DFT results

Within HSE06 + spin-orbit coupling, TiSe3 [P21/m] is found to have a Seebeck coefficient α (undoped, direction of maximum σ, T = 300 K) of -392 μV K⁻¹, a Seebeck coefficient α (undoped, direction of maximum σ, T = 600 K) of -330 μV K⁻¹, a Seebeck coefficient α (undoped, direction of maximum σ, T = 900 K) of -307 μV K⁻¹, a zero-doping Seebeck coefficient at 300 K in the second most conductive principal direction of 800 μV K⁻¹, a zero-doping Seebeck coefficient at 600 K in the second most conductive principal direction of 435 μV K⁻¹ and a zero-doping Seebeck coefficient at 900 K in the second most conductive principal direction of 314 μV K⁻¹. Ga2AlAsTe3 [Cm] was studied in r2SCAN + spin-orbit coupling (remark: The undoped crystal's own electrons and holes change the coefficient by 10 μV/K or more up to 10¹⁹ per cm³ at 600 K and up to 10¹⁹ at 900 K, and the second set's often at heavier doping and lower temperature too. Those values, of which some even have their sign reversed, hang on the gap, and on giving electrons and holes the same relaxation time. r2SCAN usually makes a gap too narrow. HSE06 gives these bands a gap of 0.75 eV), where its thermopower S at 300 K (undoped, direction of third-highest electrical conductivity) equals -757 μV K⁻¹, its thermopower S at 600 K (undoped, direction of third-highest electrical conductivity) equals -458 μV K⁻¹ and its thermopower S at 900 K (undoped, direction of third-highest electrical conductivity) equals -351 μV K⁻¹.